DFT results

DFT-PBEsol run on KTlCdSnTe4 in I222, (010) surface, 16.8 Å film finished: electron affinity = 4.3 eV